Computed values

Q: What does r2SCAN meta-GGA give for ordered Sr0.5Ca0.5ZnGe [P-3m1, no. 164]?
A: The EFG asymmetry parameter η at the Zn site is 0.00, the absolute value of the nuclear quadrupole coupling constant of zinc is 32.9 MHz, the max. NQR freq. (Zn) is 9.88 MHz, the Ge-site Vzz is -1.47 ×10²¹ V/m², the EFG asymmetry parameter η at the Ge site is 0.00 and the absolute value of the nuclear quadrupole coupling constant of germanium is 6.96 MHz.